Calculated properties

HSE06 on r²SCAN geometries predicts that an O atom (bonded to 3 In at 2.11 to 2.20 Å) in amorphous In-Zn oxide (In:Zn = 2:1) (defect-free, quenched sample 4) (remark: such values missed their lab check; a learned potential made the glass) has a C_Q(¹⁷O) of -1.88 MHz.